Relaxed structures from a DFT study of the gas-phase ligand exchange MoI4 + SiH(CH3)3 → MoHI3 + SiI(CH3)3

They can include metastable forms and fragments. Learned potentials proposed many of the starting structures.

The reactants' complex (3 C, 10 H, 4 I, 1 Mo and 1 Si atoms, triplet), relaxed in ωB97X-D3(BJ):
19
pbc="F F F"
Mo 0.285 2.655 -0.152
I 1.717 2.215 1.929
I -2.265 2.541 0.104
I 1.277 2.031 -2.434
I 0.554 5.206 -0.286
C -1.165 -1.129 -1.394
H -0.697 -0.836 -2.346
H -2.138 -0.619 -1.315
H -1.345 -2.216 -1.417
Si -0.073 -0.689 0.04
H 0.083 0.806 -0.05
C -0.857 -0.982 1.696
H -1.829 -0.471 1.762
H -1.021 -2.06 1.854
H -0.212 -0.608 2.505
C 1.653 -1.354 -0.102
H 1.641 -2.456 -0.053
H 2.286 -0.979 0.716
H 2.108 -1.056 -1.059
